rearranged bare β-Ga2O3(010) after 2-for-1 replacement of oxygen by fluorine (7.3 O replaced per nm²), 1.37 nm² supercell by r2SCAN+rVV10 (remark: a rebuilt layer, which a real surface needn't reach; from a provisional projection) => mean F-Ga ICOHP (added F bonded to 2 Ga) -4.64 eV, mean F-Ga bond order ICOBI (added F bonded to 2 Ga) 0.39
GaN(0001) with a mixed termination of 75% Ga–NH2 and 25% Ga–NH3, after F replaces 1.0 × 10¹⁴ NH2 per cm², 1.05 nm² supercell by r2SCAN+rVV10 (remark: from a provisional projection; the polar slab has an unscreened field) => mean F-Ga ICOHP (added F bonded to 1 Ga) -5.89 eV, mean F-Ga bond order ICOBI (added F bonded to 1 Ga) 0.52